Computed values

formula  symmetry  theory  remark  maximum zone-center phonon frequency (no LO-TO splitting) [cm-1]
Pt₂Cu₅Ge  Pbam, No. 55  DFT-PBEsol  without LO-TO splitting  233
LaPdGa  P-62m, No. 189  PET-OMat-S (machine-learned potential)  without LO-TO splitting  168
Fe₇Si  I4/mmm, No. 139  DFT-PBEsol  without LO-TO splitting  357
Fe₅Sn  P-3m1, No. 164  PET-OMat-S (machine-learned potential)  without LO-TO splitting  283